[r2SCAN with HSE06 band edges] 4H-SiC in P6₃mc, no. 186, Be_C defect, Wyckoff site 2a, coordination number 4 with Si ligands, mean distance 1.89 Å, optimal growth conditions for this dopant, elemental-referenced chemical potentials -0.13 eV (Be) and -0.59 eV (C) (remark: an unsure finite-size correction; not checked against measurements): formation energy with Fermi level at valence band top (charge +4) = 1.42 eV, formation energy with Fermi level at valence band top (charge +3) = 2.17 eV
[ωB97M-V without VV10//ωB97X-D3(BJ)] gaseous SnH2(tBu), name: (tert-butyl)dihydridotin: dipole moment = 1.06 D
[scalar-relativistic Hartree-Fock] Ba + Hf system (two neutral atoms in free space), spin-polarized (unrestricted), lowest state found (remark: unlike r2SCAN's): net number of unpaired spins (0.45 Å apart) = 2, net number of unpaired spins (0.6 Å apart) = 2, net number of unpaired spins (0.7 Å apart) = 2, net number of unpaired spins (2.6 Å apart) = 2
[LAK with a full core hole on r2SCAN geometries] amorphous In-Zn mixed oxide with a molar In-to-Zn ratio of 1:1, O atom (neighbours Zn at 2.02 Å (which has 4 O), In at 2.11 Å (6 O), In at 2.14 Å (6 O), In at 2.19 Å (6 O)), quenched structure 3, no defects, broadening of 1 eV, energy axis shifted so the ZnO peak matches experiment (remark: such values missed their lab check; a learned potential made the glass): onset of the O K-edge absorption (where the cross-section reaches 0.25 Mb) = 531.64 eV, centroid of the O K-edge absorption (over 528 to 548 eV) = 538.34 eV, peak energy of the O K-edge absorption (the only peak) = 537.8 eV
[r2SCAN+rVV10] Si₀.₅Ge₀.₅(100)(2×1) with two F per dimer (one on each atom), etch step (*Si)SiF3 + HF(g) → *SiH + SiF4(g) (HF breaking the last Si-Si back bond; once the site has reacted with 2 F2), 1.22 nm² cell, at the silicon atom that initially has bonds of 1.56, 1.58 and 1.59 Å to fluorine and 2.34 Å to silicon and loses the 2.34 Å bond (remark: may include the relief of strain in an etched pit; one random arrangement of the alloy; other bonds change too): change in the cell's outward dipole (after the step, with any gaseous product gone, from the surface before the step) = 0.04 e Å
[scalar-relativistic r2SCAN] an isolated pair of neutral Be and Fe atoms, lowest electronic state found: energy of the next electron configuration found above the lowest (0.6 Å apart) = 0.83 eV, energy of the next electron configuration found above the lowest (0.7 Å apart) = 0.21 eV, energy of the next electron configuration found above the lowest (0.8 Å apart) = 0.36 eV, energy of the next electron configuration found above the lowest (1.1 Å apart) = 0.51 eV, energy of the next electron configuration found above the lowest (1.2 Å apart) = 0.07 eV, energy of the next electron configuration found above the lowest (1.3 Å apart) = 0.36 eV
[HSE06] (Y, P) co-doped monoclinic HfO₂ (P21/c) with 9.38% Y and 9.38% P on the cation sites, fully relaxed, single Hf₂₆Y₃P₃O₆₄ SQS: mean static permittivity (at fixed strain) = 17.7, lowest principal static permittivity (at fixed strain) = 14.4, middle principal static permittivity (at fixed strain) = 15.6, highest principal static permittivity (at fixed strain) = 23.1
[HSE06] beta-Si₃N₄, Ti_Si-Hᵢ, charge -2, spin 1/2, about Cs symmetry, nucleus: Si with 4 N at 1.67 to 1.82 Å and 1 H at 1.75 Å, 2.84 Å from the atom with the most spin, mean of 2 alike: net spin on the atom (in its Voronoi cell) = 0.004 electrons, net s spin on the atom (in its PAW sphere) = 0.001 electrons, net p spin on the atom (in its PAW sphere) = 0.002 electrons, net d spin on the atom (in its PAW sphere) = 0.001 electrons
[harmonic transition-state theory on rev-vdW-DF2] cleavage of hydrogen from surface-bound CH₃CH, with CH₃C and H both staying adsorbed, on Al₃Ta(110) terminated by aluminum (remark: this method missed its lab check on barriers): log10 of the forward rate constant in s⁻¹ (200 °C) = 5.1, log10 of the forward rate constant in s⁻¹ (300 °C) = 6.5, log10 of the forward rate constant in s⁻¹ (400 °C) = 7.5, log10 of the backward rate constant in s⁻¹ (300 °C, per site at unit coverages) = 10.6
[rev-vdW-DF2] reaction Hf(NH₂)Cl₄* + H* → Hf(NH₂)Cl₃* + HCl* on the Hf/N-terminated HfN(100) surface (remark: this method missed its lab check; the program warned about an electronic state; close to its periodic image, so may depend on the cell's size; freeing the products takes more than this barrier; only an estimate, as no saddle converged; a reactant or product has no intact minimum): activation barrier from the separately adsorbed reactants = 2.04 eV
[r2SCAN+rVV10//rev-vdW-DF2] SiCl3N(CH3)2 adsorbed on Si-terminated ZrSi2(021) (axes c < a < b) (remark: the same calculation in rev-vdW-DF2 missed its lab check on binding energies): harmonic free energy of adsorption at 10 Pa (200 °C) = 0.66 eV, harmonic free energy of adsorption at 10 Pa (300 °C) = 0.92 eV, harmonic free energy of adsorption at 10 Pa (400 °C) = 1.19 eV
[r2SCAN+rVV10] hydroxylated anatase TiO₂(001) with 4.7 terminal OH/nm², reaction O-H* + SiCl4 → O-SiCl3* + HCl (first ligand exchange), 1.28 nm² slab cell: zero-point correction to the reaction energy (from the separated reactants to the separated products) = -0.09 eV
[PBEsol on HSE06 geometries] amorphous HfO₂/amorphous In₃GaZn₂O₈ heterostructure, model's 3 Zn atoms bonded to five O in the amorphous In3GaZn2O8 in a stack (remark: atoms' shifts narrowly missed their lab check; one small model of the interface): mean initial-state Zn 2p binding-energy shift (relative to the mean line inside the amorphous In3GaZn2O8) = -0.24 eV, lowest initial-state Zn 2p binding-energy shift (relative to the mean line inside the amorphous In3GaZn2O8) = -0.28 eV, highest initial-state Zn 2p binding-energy shift (relative to the mean line inside the amorphous In3GaZn2O8) = -0.20 eV
[HSE06-D3(BJ)//r2SCAN+rVV10 with a CCSD(T) cluster correction] single-silanol-terminated (101) surface of α-cristobalite SiO₂ with a hydroxyl density of 4.9 nm⁻², etch step (*O)Si(CH3)3 + HF(g) → *OH + SiF(CH3)3(g) (HF breaking the last Si-O back bond), periodic slab with a lateral area of 1.63 nm² (remark: r2SCAN+rVV10 missed its lab check on barriers; a lower path may exist): activation barrier (from the adsorbed state) = 1.57 eV, transition-state energy (relative to the separated reactants) = 0.98 eV, reverse barrier (from the adsorbed products) = 1.57 eV
[r2SCAN+rVV10] CO₂ adsorbed on the clean NiAl(110) surface, undissociated, 1.08 molecules/nm² (remark: at best metastable, as a reacted form is lower in r2SCAN+rVV10): shortest bond from adsorbate C to surface Ni = 1.89 Å, shortest bond from adsorbate O to surface Al = 1.87 Å, largest change in C-O bond length on adsorption = 0.138 Å
[LAK on r2SCAN geometries] amorphous InGaZnO_x (In/Ga/Zn molar ratio 1/3/6), Ga atom (neighbours O at 1.83, 1.88 and 1.94 Å; H at 1.57 Å; nearest metal Zn at 3.04 Å; 1.57 Å from the defect) at an O vacancy holding one H (charge -1; as H on metal; the missing O was bonded to 1 Ga and 3 Zn; nearest metals Zn at 1.4 Å, Zn at 1.4 Å, Zn at 1.6 Å, Zn at 3.4 Å and Zn at 3.4 Å) (remark: such values missed their lab check; a learned potential made the glass; metals trap two of the electrons, and in HSE06 such forms are almost never as stable as charge +1): quadrupole coupling C_Q of ⁷¹Ga = 23.7 MHz, field-gradient asymmetry η = 0.64
[optB88-vdW//rev-vdW-DF2] cyclopentadienyl (Cp) adlayer on Al/Rh-terminated RhAl(110), simulation cell of 1.77 nm² in the surface plane (remark: not checked against measurements; a forced packing, past saturation): mean formation energy per adsorbate (4.5 per nm², against CH4(g) and H2(g)) = 5.66 eV
[HSE06 on r2SCAN+rVV10 geometries] HfO₂ (Pca2₁) doped with Ce at 6.25% of the cation sublattice, (001) layer biaxially strained by -1%, one Hf₃₀Ce₂O₆₄ quasirandom cell, no configurational averaging (remark: not checked against measurements): calculated band gap (counting any defect levels) = 4.08 eV
[r2SCAN+rVV10//rev-vdW-DF2] reaction MoO2Cl2(g) + 3/2 N2H4(g) → Mo(s) + 3/2 N2(g) + 2 HCl(g) + 2 H2O(g) (remark: this method missed its lab check, putting depositions too far uphill): electronic reaction energy = 0.23 eV, reaction free energy with each gas at 1 bar (200 °C) = -2.06 eV, reaction free energy with each gas at 1 bar (300 °C) = -2.46 eV, reaction free energy with each gas at 1 bar (400 °C) = -2.87 eV
[r2SCAN+rVV10] free-standing (101) slab of tetragonal (P42/nmc) Hf₀.₅Zr₀.₅O₂ with 5 cation layers, clean (2×1) surface unit cell, Hf planes alternating with Zr planes, indexed to a 3.6 × 3.6 × 5.2 Å bulk cell (remark: not checked against measurements): surface energy (mean of both faces) = 1.51 J/m², energy relative to the bulk monoclinic (P21/c) phase = 518.8 meV per cation, energy of the crystal that it was cut from relative to the bulk monoclinic (P21/c) phase = 94.9 meV per cation, magnitude of the difference between its faces' vacuum levels = 0.02 eV
[RPBE//rev-vdW-DF2] NO adsorbed on Mo/Si-terminated tetragonal MoSi2(110) (remark: the same calculation in rev-vdW-DF2 missed its lab check on binding energies; some starts fell apart, so it may be short-lived): harmonic free energy of adsorption at 10 Pa (200 °C) = -1.03 eV, harmonic free energy of adsorption at 10 Pa (300 °C) = -0.77 eV, harmonic free energy of adsorption at 10 Pa (400 °C) = -0.51 eV
[ωB97M(2)//PBE0-D3(BJ)] gas-phase reaction CH2CHCHCCCH2 → CH2CHCCCCH2 + H: reaction enthalpy at 298 K = 372.7 kJ/mol
[scalar-relativistic MP2] an isolated pair of neutral Mg and Cs atoms, lowest electronic state found, relative to the separate atoms (remark: not checked against measurements): interaction energy (1.8 Å apart) = 10.93 eV, interaction energy (2 Å apart) = 6.575 eV, interaction energy (2.2 Å apart) = 4.207 eV, interaction energy (2.4 Å apart) = 2.813 eV, interaction energy (2.6 Å apart) = 1.936 eV, interaction energy (2.8 Å apart) = 1.267 eV
[r2SCAN] low-density a-InGaZnO₄ (ρ = 5.24 g/cm³), Zn atom (bonded to 4 O; 3.93 Å from the defect) at an O vacancy (charge 0; the missing O was bonded to 1 Ga and 2 Zn; nearest metals Ga at 1.6 Å, Zn at 1.7 Å, Zn at 2.1 Å, Zn at 2.9 Å and Ga at 3.0 Å) (remark: not checked against measurements; a learned potential made the glass; includes a lasting rearrangement of the glass; with the core hole its sign may differ): initial-state Zn 1s binding-energy shift (relative to its element's mean in the defect-free film) = -0.08 eV, initial-state Zn 1s binding-energy shift (relative to the same atom without the defect) = 0.03 eV
[HSE06-D3(BJ)//r2SCAN+rVV10] H-covered AlN(000-1), reaction Al(CH3)3(g) + H* → Al(CH3)2* + CH4(g) (exchange with a surface group; the molecule's C atom bonds to the surface group's H atom, and the rest of the molecule stays on the surface) at a surface N atom, H on three top atoms in four, 1.00 nm² cell (remark: not checked against measurements): adsorption energy before reaction (negative if bound) = -2.47 eV, reaction energy (from the separated reactants to the separated products) = -1.85 eV, reaction energy (from the separated reactants to the adsorbed products, before desorption) = -2.09 eV, desorption energy of the gaseous product = 0.24 eV
[r2SCAN+rVV10] freestanding (001)-oriented ZrO₂ thin film 6 cation layers thick, cut from the ferroelectric orthorhombic Pca2_1 phase, polar direction c, strained -1.5% along both in-plane directions, no surface passivation, sides designated by the polarization of the bulk-truncated slab (remark: not checked against measurements; the film left that phase as it relaxed, and what it became depends on the search): mean bond length of O bound to 2 cations (at the polarization's negative face) = 2.03 Å, mean Bader charge of O bound to 2 cations (at the polarization's negative face) = -1.27 e, mean bond length of O bound to 4 cations (at the polarization's negative face) = 2.26 Å, mean Bader charge of O bound to 4 cations (at the polarization's negative face) = -1.34 e
[r2SCAN] amorphous InGaZnO_x (In/Ga/Zn molar ratio 2/1/3), O atom (of a hydroxyl; neighbours In at 2.12 Å (which has 5 O), Zn at 2.24 Å (5 O), In at 2.28 Å (6 O); H at 1.009 Å; 1.01 Å from the defect) at interstitial H (charge +1; as a hydroxyl; nearest metals Zn at 2.5 Å, In at 2.7 Å, In at 2.7 Å, In at 2.7 Å and Zn at 2.9 Å) (remark: such values missed their lab check; a learned potential made the glass; includes a lasting rearrangement of the glass; the sign means little, as η is near 1): quadrupole coupling C_Q of ¹⁷O = -4.30 MHz, field-gradient asymmetry η = 0.85
[HSE06 on r2SCAN geometries] amorphous InGaZnO_x (In/Ga/Zn molar ratio 2/2/1), O atom (bonded to 1 Ga and 3 Zn; 3.99 Å from the defect) at interstitial H (charge +1; as a hydroxyl; nearest metals Ga at 2.5 Å, Zn at 2.6 Å, In at 2.8 Å, In at 2.8 Å and In at 3.0 Å) (remark: such values missed their lab check; a learned potential made the glass): quadrupole coupling C_Q of ¹⁷O = -2.02 MHz
[r2SCAN+rVV10] bare C54-phase TiSi₂(001), surface Si atom (bonded to 2 Si and 3 Ti, and to O of the adsorbate; 0.1 Å below the adsorbate-free surface's top heavy atom) beside reacted H2O2 (split into OH (on Ti) and OH (on Si and Ti)), θ = 0.64 nm⁻² (remark: the thin slab distorts; the surface is metastable, as it has a lower form; other products may be lower): shortest bond length Si-Si = 2.44 Å, longest bond length Si-Si = 2.51 Å, shortest bond length Si-Ti = 2.52 Å, longest bond length Si-Ti = 2.83 Å, bond length Si-O (to the adsorbate) = 1.73 Å
[r2SCAN ΔSCF] amorphous InGaZnO_x (In/Ga/Zn molar ratio 4/2/3), In atom (neighbours O at 2.05, 2.07, 2.14, 2.17 and 2.32 Å; nearest metal Ga at 3.02 Å; 2.72 Å from the defect) at interstitial H (charge +1; as a hydroxyl; nearest metals Zn at 2.3 Å, Zn at 2.4 Å, In at 2.7 Å, In at 2.8 Å and Ga at 2.9 Å) (remark: not checked against measurements; a learned potential made the glass; the structure isn't a minimum in HSE06; includes a lasting rearrangement of the glass; without the cell's charged background, about 0.2 eV higher per unit of positive charge): core-level In 3d binding-energy shift (relative to its element's mean in the defect-free film) = 0.31 eV
[a mean-field microkinetic model on rev-vdW-DF2 (worse than guessing on published processes)] thermal ALD of WSi₂ on Si-terminated tetragonal WSi₂(112) using W(C₆H₆)₂ and then SiH₄, doses: 10 Pa for 2 s then 100 Pa for 10 s, with 5 s purges (remark: this model missed its lab check; the model has no sink for the precursor's carbon, so any that stays limits growth; saturation is unsure, as dense layers rebuild the surface; no growth of WSi2, with solid SiC favoured; that may be false, as this functional puts deposition too far uphill; the lack of growth may be false, as a ligand can't leave in the model): net Si growth per cycle (100 °C) = 0.00 atoms/nm², net W growth per cycle (100 °C) = 0.00 atoms/nm²
[HSE06 on r2SCAN+rVV10 geometries] polar orthorhombic Hf₀.₅Zr₀.₅O₂ (space group 29) with cation-site La at 6.25% and compensating O vacancies on 1.56% of the O sublattice, (111)-oriented film at +3% epitaxial strain, biaxial, one Hf₁₅Zr₁₅La₂O₆₃ special quasirandom structure, uniform switching through the Pbcm phase, oxygen ions passing through the cation planes: calculated band gap (at the transition state) = 5.13 eV